Crystal; Space group; Case; Theory; Remark; Electron effective mass [electron masses]
HfTiNi₂GaBi; Fdd2, #43; -; r2SCAN; -; 0.67
In₂TeSe; Cm, #8; 2D slab, 4L; r2SCAN+D3(BJ); -; 0.26
Ba₄Ca₂SnGeTe₈; C2/m, #12; -; mBEEF; doubtful; 0.31
SnSi₃O₈; P3m1, #156; -; MS2; -; 0.81
HfP2O6F2; P-3m1; -; rev-vdW-DF2; -; 0.91
Mg₂Cd₂S₃Se; Amm2, #38; -; rSCAN; -; 0.21
strontium carbonate; P2₁/m, #11; -; PBEsol; -; 1.29
HfSeHBr; R3m, #160; 2D slab, 3L; HSE06+D3(BJ); doubtful; 0.38
Sn₂Pt₂SSe₇; Cm, #8; 2D slab, 2L; rVV10; doubtful; 0.78
SbAt₃; R3̄, #148; 2D slab, 3L; r2SCAN+D3(BJ); -; 0.25
zinc orthovanadate; R3̄m, #166; -; HISS; -; 3.33
Ca₂AlGa₃B₄O₁₄; R3, #146; -; BEEF-vdW; -; 0.64
SrAg₂GeS₄; Pmn2₁, #31; -; r2SCAN; -; 0.23
Mg₂Cd₃S₄Te; R3m, #160; -; mBEEF; -; 0.23
HfTeSe₄; P2/m, #10; -; HSE06+D3(BJ); -; 0.19
MnAs₂F₁₂; P1̄, #2; -; r2SCAN; -; 0.81
Li₂Sr₂AsP; Pmc2₁, #26; -; PBEsol; -; 0.47
La₁₀N₂O₄Se₇S; Cm, #8; -; r2SCAN; doubtful; 1.43
Sr₂CdPAs; Cmc2₁, #36; -; PBEsol; -; 0.13
CaZnPH; R-3m; -; PBEsol; -; 0.42
Ga3Al2P4Sb; Cm; -; r2SCAN; -; 0.37
CaYPS; R3m, #160; -; r2SCAN; doubtful; 0.32
Tl₂HgBr₄; C2/m, #12; -; PBEsol; -; 0.50
InAlSe2; Cc; -; LDA; -; 0.26